Simulation summary

* a-In–Ga–Zn–O with cation ratio In:Ga:Zn = 2:1:3, In atom (bonded to 5 O at 2.07 to 2.26 Å), non-defective cell, melt-quench realization 7: HSE06 on r2SCAN geometries (remark: such values missed their lab check, which had only other elements; a learned potential made the glass) C_Q(¹¹⁵In) 183 MHz
* dissociation of Mo(HBr)(NH)Br* into Mo(NH)Br* and HBr* on Mo/N-terminated β-Mo2N(001): RPBE//rev-vdW-DF2 (remark: this method puts whole depositions too far uphill; the program warned about an electronic state) ΔE of reaction with adsorbates at infinite separation -0.07 eV
* diffusion of carbon atoms along the Σ9 coincidence-site-lattice symmetric tilt boundary (221)[1-10] in fcc silver: RPBE (remark: the same calculation in r2SCAN missed its lab check) [1-10] diffusion activation energy, migration plus any defect formation 0.18 eV, [11-4] diffusion activation energy, migration plus any defect formation 0.59 eV, activation energy difference relative to bulk diffusion, along the easiest direction -0.53 eV, activation energy in the easiest direction minus the bulk value, plus the segregation energy -0.65 eV
* the reaction N2H4* → 2 NH2* on Rh(111) precovered with 2.5 Me-amd per nm², 1.57 nm² cell, Me-amd: N,N'-dimethylacetamidinate: harmonic transition-state theory on rev-vdW-DF2 (remark: this method missed its lab check on clean surfaces' barriers) log10(kf/s⁻¹) at 200 °C 7.7, log10(kf/s⁻¹) at 300 °C 8.5, log10(kf/s⁻¹) at 400 °C 9.2, log10 of the backward rate constant in site⁻¹ s⁻¹ at 300 °C and unit coverages -3.4
* ferroelectric o-phase (Pca21) ZrO2 (001) layer between two grounded Ti-terminated TiN (111) contacts, 8 cation planes thick, rock-salt TiN strained to fit the film, abrupt single-domain model, polarization counted from cubic fluorite, polarized from bottom to top, with one O moved from the film's outermost layer into the electrode at the bottom interface, one per 80 Å², neutral cell, planes counted from the interface that the polarization points away from: r2SCAN+rVV10 (remark: not checked against measurements; an electrode reconstructed; the defect may be spread over several sites) DOS at the Fermi level in cation layer 1 0.15 per eV per cation, DOS at the Fermi level in cation layer 2 0.026 per eV per cation, DOS at the Fermi level in cation layer 3 0.0037 per eV per cation, DOS at the Fermi level in cation layer 4 0.0010 per eV per cation, DOS at the Fermi level in cation layer 5 0.0035 per eV per cation, DOS at the Fermi level in cation layer 6 0.038 per eV per cation
* decomposition of SiH3Cl* to SiH2Cl* + H* over silicon-terminated CoSi2(111) with preadsorbed cobalt (5.4 atoms/nm²), supercell area of 1.12 nm²: RPBE//rev-vdW-DF2 (remark: DFT didn't follow the whole path) reverse activation energy relative to the separately adsorbed products 0.37 eV, saddle-point energy with respect to the gaseous reactant -1.42 eV
* amorphous InGaZn4O7 capped with amorphous HfO2, O atom (bonded to 1 Ga at 1.88 Å, 1 In at 2.13 Å and 1 Hf at 2.15 Å; bonded to the added Hf; 3.3 Å into the amorphous InGaZn4O7 from the interface) at Hf on Zn's site with added H (charge +3; 3.5 Å into the amorphous InGaZn4O7 from the interface) in a stack: r2SCAN ΔSCF on HSE06 geometries (remark: atoms' shifts narrowly missed their lab check; one small model of the interface; includes a wider rearrangement of the stack) ΔBE (O 1s, same atom, with defect minus without) 0.45 eV
* (110)-oriented rutile TiO2 with a bare surface, top Ti atom (originally bonded to 5 O) carrying 2 acnac (the surface has 2 H on its O atoms; acnac = 4-iminopent-2-en-2-olate), 1.15 nm² supercell: r2SCAN+rVV10 (remark: a state may be metastable; crowded by its periodic images; sensitive to the slab's thickness) Bader atomic charge of Ti 2.32 e, total Bader charge on the ligands -0.98 e, displacement of the Ti atom away from the surface 2.82 Å, length of the shortest bond between Ti and a surface atom 1.90 Å, remaining surface coordination of the Ti atom, ligands excluded 2